DFT results

formula, symmetry, system, theory, remark, result
1T-titanium(IV) selenide, "P-3m1, no. 164", -, optB88-vdW, -, density of states within about 0.2 eV of the Fermi level 0.269 states/eV per atom; mean Fermi velocity 3.477 10⁵ m/s
Sn2Si3C4Ge, P3m1, "(11-20) surface, 5.2 Å film", revPBE, -, density of states within about 0.2 eV of the Fermi level 0.267 states/eV per atom
tetragonal Ta2Co, "I4/mcm, no. 140", "(101) facet, slab thickness = 3.9 Å", DFT-r2SCAN, -, density of states within about 0.2 eV of the Fermi level 1.212 states/eV per atom
L12 Fe3Ni, "Pm-3m, no. 221", "(111) facet, slab thickness = 8.3 Å", WC, -, density of states within about 0.2 eV of the Fermi level 1.237 states/eV per atom; spin polarisation near the Fermi level -63.78 %; largest spin moment on one atom 2.699 μB
orthorhombic MoPtNi, "Imm2, no. 44", -, DFT-PBEsol, -, density of states within about 0.2 eV of the Fermi level 0.673 states/eV per atom; mean Fermi velocity 4.234 10⁵ m/s
VNiF, R3m, "(11-20) surface, 6.6 Å film", DFT (LDA), -, density of states within about 0.2 eV of the Fermi level 1.010 states/eV per atom
Nb2Mo3, C2/m, "(100) surface, 19.4 Å film", DFT-r2SCAN, -, density of states within about 0.2 eV of the Fermi level 0.608 states/eV per atom
Fe3Co2, Fmmm, -, DFT-PBEsol, doubtful, density of states within about 0.2 eV of the Fermi level 1.560 states/eV per atom; spin polarisation near the Fermi level -15.77 %
TiIrO4, Cmmm, "(100) surface, 9.6 Å film", DFT-PBE, -, density of states within about 0.2 eV of the Fermi level 0.619 states/eV per atom
rhombohedral TaSiC2, "R3m, no. 160", "(11-20) facet, slab thickness = 4.8 Å", DFT-PBE, -, density of states within about 0.2 eV of the Fermi level 0.294 states/eV per atom
cubic columbium, "Im-3m, no. 229", "(110) facet, slab thickness = 14.0 Å", WC, -, density of states within about 0.2 eV of the Fermi level 1.418 states/eV per atom
GaAl, -, "(10-10)-oriented slab, approximately 8 Å thick, {211} in cubic notation, with zinc replacing the outermost aluminum", DFT-PBEsol, doubtful, density of states within about 0.2 eV of the Fermi level 0.460 states/eV per atom
CaPd2As2, I4/mmm, "(100) surface, 6.5 Å film", DFT-PBE, doubtful, density of states within about 0.2 eV of the Fermi level 0.416 states/eV per atom
monoclinic TiNbCu2, "P2/m, no. 10", "(100) facet, slab thickness = 4.8 Å", DFT (LDA), -, density of states within about 0.2 eV of the Fermi level 1.397 states/eV per atom
AlBN2, -, "(010)-oriented slab, ca. 10 Å thick, in the ordered crystal's own setting, outermost Al sites occupied by In", PBE+D4, -, density of states within about 0.2 eV of the Fermi level 0.225 states/eV per atom
1T-platinum(IV) selenide, "P-3m1, no. 164", "freestanding sheet, 3-layer slab", LDA (VWN), doubtful, density of states within about 0.2 eV of the Fermi level 0.189 states/eV per atom
tetragonal Li4RhH4, "I4/m, no. 87", -, DFT-PBEsol, -, density of states within about 0.2 eV of the Fermi level 0.135 states/eV per atom
bcc elemental tantalum, -, "(001) facet, slab thickness = 8.2 Å", rVV10, -, density of states within about 0.2 eV of the Fermi level 0.796 states/eV per atom
NiCuZn2, P4/mmm, "(110) surface, 7.7 Å film", DFT-PBE, -, density of states within about 0.2 eV of the Fermi level 0.409 states/eV per atom
cubic V2WTi, "Fm-3m, no. 225", -, DFT-PBEsol, -, density of states within about 0.2 eV of the Fermi level 1.679 states/eV per atom; mean Fermi velocity 3.776 10⁵ m/s
hexagonal CoCu, "P-6m2, no. 187", "(11-20) facet, slab thickness = 6.1 Å", DFT-PBEsol, -, density of states within about 0.2 eV of the Fermi level 1.123 states/eV per atom; largest spin moment on one atom 1.809 μB
TaNbP2, Imm2, "(100) surface, 5.0 Å film", DFT-PBE, -, density of states within about 0.2 eV of the Fermi level 0.952 states/eV per atom
monoclinic Au2Cu3, "C2/m, no. 12", "(001) facet, slab thickness = 16.7 Å", DFT-PBEsol, -, density of states within about 0.2 eV of the Fermi level 0.304 states/eV per atom
TaWGeSi3, Amm2, "(010) surface, 4.6 Å film", MS2, -, density of states within about 0.2 eV of the Fermi level 0.777 states/eV per atom